Computed values

Calculations on Ti₂CoPd in Cmmm with HSE12 yield a density of states within about 0.4 eV of the Fermi energy of 0.618 states/eV per atom.

With optB88-vdW, we obtain for AlB2-type scandium diboride a density of states within about 0.4 eV of the Fermi energy of 0.299 states/eV per atom.

With r2SCAN meta-GGA, we obtain for a (100)-oriented surface of ZrAuAl₂ in Cmcm (10.2 Å slab) a mean nearest-neighbour (NN) spacing of 2.660 Å, a height difference between the highest and lowest nuclei in the film of 8.381 Å and a shortest nearest-neighbor distance of 2.559 Å.

With r2SCAN+D3(BJ)-ATM, we obtain for a (110)-oriented surface of HfZr₂Ag in P4/mmm (6.7 Å slab) a density of states within about 0.2 eV of the Fermi energy of 1.374 states/eV per atom.

Calculations on Au substituting for Ni in Ni2VPO7 in Cm (1 in 6) with r2SCAN meta-GGA yield a maximum spin magnetic moment on a single atom of 1.694 μB.

With rVV10, we obtain for ordered Ti₂Mo₀.₅W₀.₅SeTe₅ in Cm an enthalpy of formation of -0.40 eV atom⁻¹.

Calculations on Sr2Y2Au2Se3S3 in Pm with DFT (PBEsol) yield an enthalpy of formation of -1.52 eV atom⁻¹.

Calculations on a (110)-oriented surface of TiTaNbMo₆ in Fmm2 (8.6 Å slab) with r2SCAN+SOC (remark: doubtful: it includes the strain energy of another functional's geometry) yield a surface formation energy of 3.05 J/m2.

With DFT (PBEsol), we obtain for a (100)-oriented surface of GdRuSi in P4/nmm (10.4 Å slab) a theoretical bandgap of 0.00 eV.

With r2SCAN+SOC, we obtain for a neutral La-on-Zn antisite (4-fold site) in LaZn3Si in I4mm (25-atom cell, from the pure elements) (remark: doubtful: it includes the strain energy of another functional's geometry) an E_f of 2.19 eV.

Calculations on Ru₂ZnO₆ in P4₂/mnm with MACE-MPA-0 (machine-learned potential) yield an enthalpy of formation of -1.16 eV atom⁻¹.

Calculations on MgHf2Ni4Al in P-3m1 with DFT (PBEsol) (remark: without LO-TO splitting) yield a highest phonon wavenumber at q = 0 (without LO–TO splitting) of 367 1/cm.

With DFT (PBEsol), we obtain for Pb on the Sn site in CdSnPSb in P1 (1 in every 10 substituted) a ΔE_sub of 0.61 eV.

Calculations on Cd4HgS3Te2 in Cm with r2SCAN+D4 yield a theoretical bandgap of 0.59 eV.

Calculations on Co on the Ge site in tantalum digermanide in P3₂12 (1 in every 18 substituted) with DFT (PBEsol) yield a ΔE_sub of 0.72 eV.

With DFT-LDA, we obtain for Ag on the In site in rock-salt indium arsenide in Fm3̄m (1 in every 16 substituted) (remark: doubtful: it includes the strain energy of another functional's geometry) a ΔE_sub of 0.86 eV.